Crystal & Space group & Functional & Result \\
\hline
Pb2AgBrCl4 & C2/m & r2SCAN & r2SCAN band gap before spin-orbit correction 3.23 eV \\
NiY2As & Amm2 & r2SCAN & average Bader charge of Y 1.61 e; average Bader charge of Ni -1.46 e; average Bader charge of As -1.76 e \\